Simulation summary

Pt4NiAu (P4/mmm, #123), (1 1 0) slab, film thickness 7.8 Å by r2SCAN+rVV10 → net moment 0.3 μB per atom
VMo3 (Immm, #71), (0 1 0) slab, film thickness 4.4 Å by DFT (r2SCAN) → work function 4.5 eV
Bi2Sb4S2Te7 (P3m1, #156) by HSE06+D3(BJ) → calculated widest gap near the Fermi level 0.263 eV, calculated gap between filled and empty levels 0.263 eV
KNaPdS2 (Cmc21) by DFT-PBEsol → elastic Debye temperature 275.9 K